DFT results

With DFT (r2SCAN), we obtain for Sc2 Se1 Y1 (#63) an average yttrium spin moment with its induced spin polarisation included of 0.25 μ_B and an average scandium spin moment with its induced spin polarisation included of 0.29 μ_B. Calculations on Mo3 Ti5 (#25) with DFT (r2SCAN) yield a volume of 16.4 Å³/atom. With r2SCAN+U+rVV10, we obtain for Ag2 Br8 Mn1 Pb1 (#10) a main component V<sub>zz</sub> of the EFG tensor at Ag of -3.77 ×10²¹ V/m², a η of the EFG at Ag of 0.47, a main component V<sub>zz</sub> of the EFG tensor at Pb of 13.4 ×10²¹ V/m², a η of the EFG at Pb of 0.57, a main component V<sub>zz</sub> of the EFG tensor at Mn of 1.63 ×10²¹ V/m² and a η of the EFG at Mn of 0.64. With DFT (r2SCAN), we obtain for Rh1 S1 Sb1 (#29) an electron mass parallel to the c-axis of 0.91 m_0, an electron effective mass along a of 0.96 m_0 and a conduction-band effective mass along b of 1.1 m_0. With DFT (r2SCAN), we obtain for Al3 Fe4 Ti2 (#164) a Bader volume averaged over Ti sites of 9.5 Å³, a Bader volume averaged over Fe sites of 17.4 Å³ and a Bader volume averaged over Al sites of 8.1 Å³. Calculations on Ga1 Ni2 Zn2 (#12) with DFT (r2SCAN) yield a mean Bader effective charge Q<sub>B</sub> of Ni of -0.30 e, a mean Bader effective charge Q<sub>B</sub> of Zn of 0.18 e and a mean Bader effective charge Q<sub>B</sub> of Ga of 0.25 e. Calculations on Fe1 Ga1 Y1 (#12) with DFT (r2SCAN) yield a volume of 19.4 Å³/atom. With r2SCAN+U, we obtain for Am1 Fe1 Na1 O6 W1 (#4) a main component V<sub>zz</sub> of the EFG tensor at Na of 0.70 ×10²¹ V/m², a η of the EFG at Na of 0.89, a Na NQCC (absolute value) of 1.76 MHz, a highest-frequency Na NQR line of 0.990 MHz, a main component V<sub>zz</sub> of the EFG tensor at Fe of 17.7 ×10²¹ V/m² and a η of the EFG at Fe of 0.12. With r2SCAN+rVV10, we obtain for C4H16Cl2N2O10 (P21/c) a mean Bader effective charge Q<sub>B</sub> of C of 0.28 e, a mean Bader effective charge Q<sub>B</sub> of H of 0.34 e, a mean Bader effective charge Q<sub>B</sub> of O of -1.09 e, a mean Bader effective charge Q<sub>B</sub> of N of -1.12 e and a mean Bader effective charge Q<sub>B</sub> of Cl of 3.31 e. Calculations on Ca4SbBr5 (C2/m) with r2SCAN+rVV10 yield a convex hull distance ΔE<sub>hull</sub> of 15 meV per atom, an atomization energy per atom of 3.94 eV per atom, a calculated density of 3.48 g/cm³ and a formation energy per atom including spin-orbit coupling of -2.028 eV per atom. Calculations on LaFeC (Fmmm) with r2SCAN+rVV10 yield a main component V<sub>zz</sub> of the EFG tensor at C of -0.23 ×10²¹ V/m² and a η of the EFG at C of 0.07. With DFT (r2SCAN), we obtain for Bi1 O6 Pt1 Ra1 (#149) an oxygen 2p occupation number per atom of 4.9 and an occupied O 2p band center relative to the valence band maximum of -2.81 eV. With DFT (r2SCAN), we obtain for As3 Ge2 Se1 Y6 (#12) an ε′(633 nm) of 4.5 and a dielectric loss factor ε″ at 633 nm wavelength of 8.4. With DFT (r2SCAN), we obtain for C1 Ga1 Y3 (#74) an ε′(633 nm) of 4.5 and a dielectric loss factor ε″ at 633 nm wavelength of 17. With DFT (r2SCAN), we obtain for Al1 Au4 Ca1 Mg2 (#166) a DOS at E<sub>F</sub> of 0.34 per eV per atom. With r2SCAN+rVV10 shifted to the HSE06 gap, we obtain for Al1 Ga1 Hg1 Se4 (#82) a calculated onset energy in excess of the band gap E<sub>g</sub> of 0.04 eV, an E<sub>onset</sub> (direct absorption, α = 10/μm) of 3.17 eV, a direct-transition absorption coefficient α(589 nm) of 0.00 per μm and an ideal solar cell efficiency η (thickness L = 0.5 μm, direct absorption) of 15.3 %. With r2SCAN+rVV10, we obtain for Se6 Ti1 V2 (#12) a mean Bader effective charge Q<sub>B</sub> of Ti of 1.68 e, a mean Bader effective charge Q<sub>B</sub> of V of 1.40 e and a mean Bader effective charge Q<sub>B</sub> of Se of -0.75 e. With DFT (r2SCAN), we obtain for hexagonal ErH3 a mean Bader effective charge Q<sub>B</sub> of Er of 1.90 e and a mean Bader effective charge Q<sub>B</sub> of H of -0.63 e. With DFT (r2SCAN), we obtain for Ac3 Ce1 N4 (#31) a calculated band-gap energy of 0.00 eV. Calculations on RaCeMn2O5 (P4/mmm) with r2SCAN+U yield an ε″ (interband, 3 eV) of 1.0 and an ε″ (interband, 5 eV) of 2.0. With hybrid DFT (HSE06), we obtain for C16H14F3NO3 (P-1) a calculated band-gap energy of 4.39 eV. Calculations on Bi2 La6 Sb1 Se3 (#12) with r2SCAN+rVV10 yield a Sb NQCC (absolute value) of 24.1 MHz and a highest-frequency Sb NQR line of 7.18 MHz. With DFT (r2SCAN), we obtain for Ca2 In1 Zn1 (#225) a Bader volume averaged over Ca sites of 15.5 Å³, a Bader volume averaged over Zn sites of 32.4 Å³ and a Bader volume averaged over In sites of 42.7 Å³. With DFT (r2SCAN), we obtain for In2 Pt8 Sb1 (#123) a platinum 5d occupation number per atom of 9.0, a platinum 5d band centre (filled states only, Fermi level at zero) of -3.12 eV, an indium 5s occupation number per atom of 1.1, an indium 5s band centre (filled states only, Fermi level at zero) of -6.56 eV, an indium 5p occupation number per atom of 2.1 and an indium 5p band centre (filled states only, Fermi level at zero) of -4.69 eV.